reconstructed hydroxylated tetragonal SrTiO3(001), SrO-terminated, with OH bridging two Sr and lattice OH, after adsorbing 5.0 HCl per nm², A = 1.21 nm² per surface cell by r2SCAN+rVV10 (remark: a rebuilt layer, which a real surface needn't reach; from a provisional projection) → baseline mean ICOHP per surviving Sr–O back bond, prior to modification, surface Sr that goes on to bond 1 added Cl -0.74 eV, mean ICOHP of remaining strontium–oxygen back bonds after the modification at surface Sr attached to 1 added Cl -0.65 eV
α-quartz SiO2(10-10) with 7.6 vicinal silanols per nm², after replacing 2.3 OH per nm² by F, 1.31 nm² cell by r2SCAN+rVV10 (remark: from a provisional projection) → baseline mean ICOHP per surviving Si–O back bond, prior to modification, surface Si that goes on to bond 1 added F -9.02 eV, mean ICOHP of remaining silicon–oxygen back bonds after the modification at surface Si attached to 1 added F -9.18 eV
anatase TiO2(001) after O-to-F exchange of 7.0 O atoms/nm² (2 F per O removed), starting from the clean surface, A = 1.28 nm² per surface cell by r2SCAN+rVV10 (remark: from a provisional projection; the starting surface has a lower form) → baseline mean ICOHP per surviving Ti–O back bond, prior to modification, surface Ti that goes on to bond 1 added F -4.18 eV, mean ICOHP of remaining titanium–oxygen back bonds after the modification at surface Ti attached to 1 added F -4.60 eV
initially bare rutile GeO2(110) surface at HBr coverage of 2.8 nm⁻², A = 1.07 nm² per surface cell by r2SCAN+rVV10 (remark: from a provisional projection; sensitive to the slab's thickness) → baseline mean ICOHP per surviving Ge–O back bond, prior to modification, surface Ge that goes on to bond 1 added Br -6.25 eV, mean ICOHP of remaining germanium–oxygen back bonds after the modification at surface Ge attached to 1 added Br -5.24 eV